* Ge2V2Te5 [P-3m1], on the lattice of Ge2Sb2Te5: rev-vdW-DF2 mean distance to the nearest neighbour 2.883 Å, mean distance from the V site to its 6 nearest neighbours 2.864 Å
* TiNbW2Co8 [P3m1], +2.25% biaxial strain in the (11-20) plane, other dimensions held: DFT (PBEsol) mean distance to the nearest neighbour 2.450 Å, shortest distance from Ti to its first shell of neighbours 2.716 Å, longest distance from Ti to its first shell of neighbours 2.933 Å
* nickel disilicide (NiSi2) [Fm-3m], +5.4% shear strain between [001] and [110]: DFT (PBEsol) mean distance to the nearest neighbour 2.304 Å, shortest distance from Si to its first shell of neighbours 2.304 Å, longest distance from Si to its first shell of neighbours 2.364 Å
* pyrite-type iridium ditelluride, +3% uniaxial strain along [111], other dimensions held: DFT (PBE) mean distance to the nearest neighbour 2.712 Å, shortest distance from Ir to its first shell of neighbours 2.702 Å, longest distance from Ir to its first shell of neighbours 2.753 Å
* YSi2TaO8 [I-4m2], +4.5% shear strain between [001] and [110]: DFT (PBEsol) mean distance to the nearest neighbour 1.718 Å, shortest distance from Si to its first shell of neighbours 1.624 Å, longest distance from Si to its first shell of neighbours 1.648 Å
* Ga4PAs3 [R3m], +1% biaxial strain in the (0001) plane, other dimensions held: DFT (PBE) mean distance to the nearest neighbour 2.462 Å, shortest distance from Ga to its first shell of neighbours 2.396 Å, longest distance from Ga to its first shell of neighbours 2.497 Å
* HgBa2Ca2Mn3O8 [P4/mmm], on the lattice of HgBa2Ca2Cu3O8: DFT (PBEsol) mean distance to the nearest neighbour 2.125 Å, mean distance from the Mn site to its 4 nearest neighbours 1.917 Å
* Zn2GeP2Br2 [C2], on the lattice of Zn2GeP2I2: DFT (PBE) mean distance to the nearest neighbour 2.361 Å, mean distance from the Br site to its 3 nearest neighbours 2.911 Å